Calculated properties

AcO₃Tl (P2₁/m) by DFT (r2SCAN) => elastic tensor component C11 137 GPa, elastic tensor component C12 62.2 GPa, elastic tensor component C13 53.6 GPa, elastic tensor component C22 136 GPa, elastic tensor component C23 75.5 GPa, elastic tensor component C33 143 GPa
AlF₅Mg (P2₁2₁2₁) by DFT (r2SCAN) => E_above_hull 53 meV atom⁻¹, crystal binding energy relative to isolated atoms 5.19 eV/atom, theoretical density 3.29 g/cm3
Co₂GaHo₆ (Immm) by DFT (r2SCAN) => total magnetic moment without the 4f contribution 0.00 μB per formula unit
CaFe₄O₆ (Cmcm) by hybrid DFT (HSE06) => theoretical minimum direct band gap 1.47 eV
Sc8NiAu2 (C2/m) by DFT (r2SCAN) => EFG tensor eigenvalue V_zz for Ni 2.56 ×10²¹ V/m², Ni-site field-gradient asymmetry parameter 0.64, Ni quadrupolar coupling magnitude 10.0 MHz, highest zero-field quadrupole resonance frequency of the Ni nuclei 5.34 MHz
GaPt₂V (P4/mmm) by DFT (r2SCAN) => σ_abs/V for a small spherical nanoparticle in water at λ = 400–700 nm 9.8 μm²/μm³, σ_abs/V for a small spherical nanoparticle in water at λ = 700–1350 nm 4.4 μm²/μm³
Tutton salt Tl₂Ni(SO₄)₂·6H₂O by hybrid DFT (HSE06) => magnitude of the largest Ni magnetic moment within atomic spheres 1.74 μ_B
Au₂O₁₀Se₃ (Cmc2₁) by r²SCAN+rVV10 => hydrostatic pressure coefficient of the energy gap 15.4 meV/GPa, theoretical bandgap volume deformation potential α_V -0.55 eV, theoretical hydrostatic deformation potential of the lowest direct gap (dE/d ln V) -0.50 eV, modulus of hydrostatic compression 35.8 GPa
Ti5TaSn2 (P-4m2) by DFT (r2SCAN) => heat of formation -0.29 eV/atom
CuPd₃Sr₂Zn₄ (P4̄m2) by DFT (r2SCAN) => Fermi-level DOS projected onto Sr 4d orbitals (per eV per Sr atom) 0.45, Fermi-level DOS projected onto Pd 4d orbitals (per eV per Pd atom) 0.14, Fermi-level DOS projected onto Cu 3d orbitals (per eV per Cu atom) 0.070, Fermi-level DOS projected onto Zn 3d orbitals (per eV per Zn atom) 0.007
V3Ir2Pt3 (Immm) by DFT (r2SCAN) (remark: metallic, and in good metals electrons carry most of the heat) => B/G 1.83, compressional wave velocity 5.14 km/s, transverse sound velocity 2.89 km/s, average speed of sound 3.21 km/s, Debye temperature 394 K, minimal lattice thermal conductivity (k_min) 1.0 W/mK
Ge₄Ni₃Pt (Pm) by DFT (r2SCAN) => imaginary dielectric function ε_2 (interband only) at 3 eV 15, imaginary dielectric function ε_2 (interband only) at 5 eV 12
CuRhSr₄Zn₂ (P6̄m2) by r²SCAN+rVV10 => unscreened Drude plasma frequency ħω_p 3.05 eV, minimum Drude plasma frequency over polarization directions 2.88 eV, ħω of the lowest plasmon 5.08 eV, −Re(ε)/Im(ε) at a wavelength of 633 nm 0.80, α_s (opaque sample) 36 %, visible light transmittance of a 10 nm film 46 %
At₅ClNa₆ (C2/m) by r²SCAN+rVV10 => At 6p electron count per atom (filled states) 5.7, centre of gravity of the occupied At 6p states with respect to the top of the valence band -1.14 eV, Cl 3p electron count per atom (filled states) 5.8, centre of gravity of the occupied Cl 3p states with respect to the top of the valence band -2.74 eV
RhRu₂Zr₄ (R3̄m) by DFT (r2SCAN) => elastic tensor component C11 224 GPa, elastic tensor component C12 114 GPa, elastic tensor component C13 128 GPa, elastic tensor component C33 199 GPa, elastic tensor component C44 70.0 GPa, elastic tensor component C14 29.4 GPa
AsSeTe (C2/m) by r²SCAN+rVV10 => average Bader volume of As 21.2 Å3, average Bader volume of Te 34.9 Å3, average Bader volume of Se 28.6 Å3